Compound  System  Functional  Shortest Hf–N distance between the molecule and the surface (Hf in the molecule, N in the surface) [angstrom]  Maximum relative elongation of the molecule's Hf–Cl bonds on adsorption [%]
Si(100)-(2×1):NH₂,H (one pair per dimer, NH₂ confined to one side of the dimer row)  HfCl4 adsorbed, 1.18 nm² supercell  r²SCAN+rVV10  2.41  5